{"formula": "Mo2WTa3", "sg": "Amm2, No. 38", "xc": "EAM (force field)", "volume [Å³/atom]": 16.7}
{"formula": "YCN", "sg": "C2/m", "xc": "DFT (PBEsol)", "volume [Å³/atom]": 13.7}